Calculated properties

RPBE//rev-vdW-DF2 predicts that CH3C(CH3)CH3 on Si-terminated tetragonal WSi2(112) in the presence of preadsorbed nitrogen (7.2 × 10¹⁴ atoms/cm²) (1.24 nm² cell) (remark: the same calculation in rev-vdW-DF2 missed its lab check on clean surfaces; the surface itself rearranges) has a formation energy relative to CH4(g) and H2(g) of 2.55 eV and a ΔE_ads relative to the clean surface (positive = weaker adsorption) of 0.03 eV.

rev-vdW-DF2 predicts that H adatom on Co/Si-terminated CoSi(100) with 6.8 CH3 per nm² preadsorbed (1.17 nm² cell) (remark: this method missed its lab check on clean surfaces) has a formation energy with H2(g) as the reference state of -0.26 eV and a ΔE_ads relative to the clean surface (positive = weaker adsorption) of -0.04 eV.

HISS gives interstitial H near the interface of nitrided SiO2 on 4H-SiC(11-20) (2.1 Å into the amorphous SiO2 from interface 1, bonded to 1 N at charge +1, bonded to 1 Si at charge -1, Fermi level at the VBM of 4H-SiC, against H2 molecules) (remark: one site in one model; its rebonding leaves an atom further out short of a bond; not checked against measurements) a formation energy, charge state 0 of 2.02 eV.

rev-vdW-DF2 predicts that CH on the Sc/Si-terminated ScSi(010) surface (c < a < b setting) (remark: this method missed its lab check) has a formation energy relative to CH4(g) and H2(g) of 1.34 eV.

optB88-vdW//rev-vdW-DF2 predicts that B-precovered Ru(0001) (23.6 B per nm²) with adsorbed BH2 (1.02 nm² cell) (remark: the same calculation in rev-vdW-DF2 missed its lab check on clean surfaces; the layer has a lower arrangement that the search missed; the search may have missed a lower arrangement of the layer) has a formation energy relative to BH3(g) and H2(g) of -1.76 eV and a ΔE_ads relative to the clean surface (positive = weaker adsorption) of 0.33 eV.

r²SCAN+rVV10//rev-vdW-DF2 gives adsorbed cyclo-CCHCHCHCH on the (100) surface of rhodium (remark: the same calculation in rev-vdW-DF2 missed its lab check) a formation energy relative to CH4(g) and H2(g) of 4.98 eV.

HSE06+D3(BJ) predicts that an O vacancy near the interface of amorphous Al2O3 on single-layer WSe2 (4.3 Å into the amorphous Al2O3 from interface 2, at a site bonded to 3 Al, Fermi level at the VBM of monolayer WSe2, against O2 molecules) (remark: one site in one model; includes a wider rearrangement of the stack; the defect moves or rebonds away from this site; not converged with the cell's size; a lower structure may be missing; not checked against measurements) has a formation energy, charge state +2 of 2.02 eV.

RPBE//rev-vdW-DF2 predicts that CH2C(O)CHC(CH2)O adsorbed on Ir(100) (remark: the same calculation in rev-vdW-DF2 missed its lab check) has an energy of formation from CH4(g), H2O(g) and H2(g) of 6.58 eV.

HISS gives oxygen vacancy near the a-La2O3/a-SiO2 interface (0.1 Å into the amorphous SiO2 from interface 2, at a site bonded to 2 La + 1 Si, Fermi level at the VBM of amorphous La2O3, against O2 molecules) (remark: one site in one model; a nearby site is lower; a lower state of another sort isn't counted; includes a wider rearrangement of the stack; not converged with the cell's size; not checked against measurements) a formation energy, charge state +2 of -1.83 eV.

r2SCAN meta-GGA gives an O interstitial defect near the SiO2–GaN(1-100) interface (0.5 Å into the amorphous SiO2 from interface 1, bonded to 2 Si at charge 0, Fermi level at the VBM of GaN, against O2 molecules) (remark: one site in one model; the defect moves or rebonds away from this site; not checked against measurements) a formation energy, charge state 0 of -1.42 eV.

RPBE//rev-vdW-DF2 predicts that C_ad on the Si-terminated Mo3Si(110) slab already bearing 3.0 CO adsorbates per nm² (1.35 nm² cell) (remark: the same calculation in rev-vdW-DF2 missed its lab check on clean surfaces) has a formation energy relative to CH4(g) and H2(g) of 2.64 eV and a ΔE_ads relative to the clean surface (positive = weaker adsorption) of -0.11 eV.

RPBE//rev-vdW-DF2 predicts that HCO on Mo(321) with preadsorbed ethylbenzene (1.2 molecules/nm²) (1.67 nm² cell, PhEt: ethylbenzene) (remark: the same calculation in rev-vdW-DF2 missed its lab check on clean surfaces) has an energy of formation from CH4(g), H2O(g) and H2(g) of 0.89 eV.

HSE06 hybrid DFT predicts that an O vacancy near the interface of Al2O3 on As-terminated GaAs(001) (4.0 Å into the amorphous Al2O3 from interface 1, the upper As-terminated (001) face of GaAs against Al2O3, at a site bonded to 3 Al, Fermi level at the VBM of GaAs, against O2 molecules) (remark: one site in one model; not converged with the cell's size; not checked against measurements) has a formation energy, charge state +1 of 5.31 eV and a formation energy, charge state 0 of 4.96 eV.

rev-vdW-DF2 gives RuH(PF3) on Ru/Si-terminated RuSi(110) (CsCl type) with 12.3 Si/nm² precoverage (0.97 nm² cell) (remark: this method missed its lab check on clean surfaces; the surface itself rearranges) a formation energy referenced to solid Ru and gas-phase HF, PH3 and H2 of -3.27 eV and a ΔE_ads relative to the clean surface (positive = weaker adsorption) of -1.33 eV.

r2SCAN meta-GGA predicts that self-trapped holes (a peroxide at charge +2) in amorphous InGaZnO4 (cooled at 270 K/ps) (on atoms within a few Å of an O site at the top of the valence band, originally bonded to Zn at 1.94 Å, Zn at 1.99 Å, Zn at 2.00 Å, In at 2.22 Å, Fermi level at the conduction band minimum, against the perfect film) (remark: a learned potential made the glass; not checked against measurements, and a related check on crystals missed; a single hole may be bound too weakly; one site in one model; includes a lasting rearrangement of the glass) has a formation energy of the defect in the +1 charge state of 1.31 eV.

HISS gives interstitial fluorine in amorphous indium gallium zinc oxide (In:Ga:Zn = 1:4:1) (at a site where it rests at charge -1 as a fluoride ion, with F bonded to Ga at 1.90 Å, In at 2.19 Å, Fermi level at the conduction band minimum, against ½F2) (remark: a learned potential made the glass; not checked against measurements; one site in one model; includes a lasting rearrangement of the glass) a formation energy of the defect in the -1 charge state of -4.43 eV.

RPBE//rev-vdW-DF2 predicts that Al(CH3) on Al/Rh-terminated RhAl(110) with 9.9 preadsorbed Al atoms/nm² (1.01 nm² cell) (remark: the same calculation in rev-vdW-DF2 missed its lab check on clean surfaces) has an energy of formation from Al(s), CH4(g) and H2(g) of -0.02 eV and a ΔE_ads relative to the clean surface (positive = weaker adsorption) of 0.62 eV.

HSE06 hybrid DFT gives an O vacancy near the interface of HfO2/SiO2 on Si(001) (model 2) (0.1 Å into the amorphous SiO2 from interface 3, the second interface of SiO2 with HfO2, at a site bonded to 1 Hf + 1 Si, Fermi level at the VBM of Si, against O2 molecules) (remark: one site in one model; a nearby site is lower; a lower state of another sort isn't counted; includes a wider rearrangement of the stack; not converged with the cell's size; not checked against measurements) a formation energy, charge state +2 of 4.44 eV.

HSE06 hybrid DFT gives a near-interfacial silicon vacancy in a SiO2/Si0.75Ge0.25 heterostructure ((110) orientation, Si0.75Ge0.25 strained in plane to match silicon) (2.9 Å into the Si0.75Ge0.25 from interface 1, at a site bonded to 2 Ge + 2 Si, Fermi level at the VBM of Si0.75Ge0.25, against Si) (remark: one site in one model; not checked against measurements) a formation energy, charge state -2 of 4.34 eV.

optB88-vdW//rev-vdW-DF2 predicts that adsorbed CH3CCHC(CH2)O on Al-terminated Ni2Al3(10-11) (remark: the same calculation in rev-vdW-DF2 missed its lab check) has an energy of formation from CH4(g), H2O(g) and H2(g) of 3.12 eV.

rev-vdW-DF2 predicts that the NH/CoAl(110) adsorption system (Al/Co-terminated, 6.6 AlCl/nm² preadsorbed) (0.91 nm² cell) (remark: this method missed its lab check on clean surfaces) has a formation energy relative to NH3(g) and H2(g) of -0.19 eV and a ΔE_ads relative to the clean surface (positive = weaker adsorption) of 0.31 eV.

HSE06 hybrid DFT gives one H sitting in an O vacancy of amorphous In-W oxide having In:W = 5:1 (mean over 3 sites with 4 In around the site, Fermi level at the conduction band minimum, against ½O2 and ½H2) (remark: a learned potential made the glass; not checked against measurements; single trapped electrons weren't searched, and may be lower in hybrids) a formation energy of the defect in the +1 charge state of 3.33 eV.

rev-vdW-DF2 gives adsorbed AlI4 on the Al/Cu-terminated (001) facet of the η2 phase of CuAl (lattice parameters a > c > b) (remark: this method missed its lab check; some starts fell apart, so it may be short-lived) an energy of formation from Al(s), HI(g) and H2(g) of -7.04 eV.

RPBE//rev-vdW-DF2 predicts that CCCHCC adsorbed on the Al/Ru-terminated RuAl(110) surface (remark: the same calculation in rev-vdW-DF2 missed its lab check) has a formation energy relative to CH4(g) and H2(g) of 8.37 eV.

HSE06 hybrid DFT gives a molecule of O2 occupying an interstice in an amorphous oxide of In and Zn in the atomic ratio 1:5 (at a site beside a void where it rests at charge 0 as a triplet O2 molecule, with O bonded to Zn at 2.33 Å, Zn at 2.38 Å, Zn at 2.41 Å, and O bonded to Zn at 2.23 Å, Zn at 2.45 Å, Fermi level at the conduction band minimum, against O2 gas) (remark: a learned potential made the glass; not checked against measurements, and a related check on crystals missed; without dispersion; one site in one model) a formation energy of the defect in the -1 charge state of 1.26 eV and a formation energy of the defect in the -2 charge state of 1.06 eV.

HSE06+D3(BJ) predicts that a near-interfacial O_i defect in the a-HfO2/single-layer WS2 heterostructure (3.7 Å into the amorphous HfO2 from interface 2, bonded to 2 Hf at charge 0, bonded to 4 Hf at charge -2, Fermi level at the VBM of monolayer WS2, against O2 molecules) (remark: one site in one model; the defect moves or rebonds away from this site; not checked against measurements) has a formation energy, charge state 0 of 0.65 eV.

rev-vdW-DF2 gives SiN(CH3)2 adsorbed on the NiSi (010) facet terminated by nickel and silicon (b axis shortest, c axis longest) (remark: this method missed its lab check) a formation energy with CH4(g), NH3(g), SiH4(g) and H2(g) as reference species of 0.10 eV.

HSE06 hybrid DFT gives interstitial O near the interface of non-crystalline Al2O3 on β-Ga2O3(-201) (4.2 Å into the β-Ga2O3 from interface 1, bonded to 2 O at charge +2, bonded to 3 Ga at charge -2, Fermi level at the VBM of β-Ga2O3, against O2 molecules) (remark: one site in one model; not checked against measurements) a formation energy, charge state +2 of 0.16 eV, a formation energy, charge state 0 of 2.30 eV and a formation energy, charge state -1 of 5.79 eV.

optB88-vdW//rev-vdW-DF2 predicts that atomic H adsorbed on Si-terminated C54-TiSi2(111) precovered with 17.6 H per nm² (1.36 nm² cell) (remark: the same calculation in rev-vdW-DF2 missed its lab check on clean surfaces; the surface itself rearranges; the layer has a lower arrangement that the search missed; the search may have missed a lower arrangement of the layer; may include a further rebuilding of the surface) has a formation energy with H2(g) as the reference state of -0.21 eV and a ΔE_ads relative to the clean surface (positive = weaker adsorption) of 0.04 eV.

rev-vdW-DF2 predicts that Sc(cyclo[CCHCHCHCH]) adsorbed on Al/Sc-terminated Al3Sc(111) precovered with 6.9 Sc per nm² (1.16 nm² cell) (remark: this method missed its lab check on clean surfaces) has an energy of formation from Sc(s), CH4(g) and H2(g) of 3.07 eV and a ΔE_ads relative to the clean surface (positive = weaker adsorption) of -1.05 eV.

HSE06 hybrid DFT gives F at an interstitial site in amorphous Ga-Zn oxide (Ga:Zn = 5:1 at. ratio) (at a site where it rests at charge -1 as a fluoride ion, with F bonded to Ga at 1.94 Å, Ga at 1.96 Å, Fermi level at the conduction band minimum, against ½F2) (remark: a learned potential made the glass; not checked against measurements; one site in one model) a formation energy of the defect in the -1 charge state of -3.55 eV.

rev-vdW-DF2 gives SiHCl2 on PF3-precovered (2.9 nm⁻²) Ni-terminated δ-Ni2Si(100), b<a<c (1.05 nm² cell) (remark: this method missed its lab check on clean surfaces; the layer rearranges into a higher form than its reference, and a lower one may exist) an energy of formation from HCl(g), SiH4(g) and H2(g) of -3.17 eV and a ΔE_ads relative to the clean surface (positive = weaker adsorption) of 0.21 eV.